{"formula": "Cr3Te4", "case": "freestanding sheet", "xc": "LDA", "density of electronic states g(E) within roughly 0.2 eV on either side of the Fermi level [states/eV per atom]": 0.505, "spin polarization near the Fermi level [%]": 93.80, "largest single-site spin moment (m_max) [μB]": 4.014}
{"formula": "trigonal TaVC", "sg": "#156", "xc": "PBE", "density of electronic states g(E) within roughly 0.2 eV on either side of the Fermi level [states/eV per atom]": 0.385, "average v_F [10⁵ m/s]": 2.576}